First-principles data

AuAl2 (space group Fm-3m) by PBEsol + non-self-consistent spin-orbit coupling on rescaled r2SCAN geometries (remark: not checked against measurements) -> bulk ballistic conductance per area at 300 K (along [011]) 0.666 ×10¹⁵ S/m²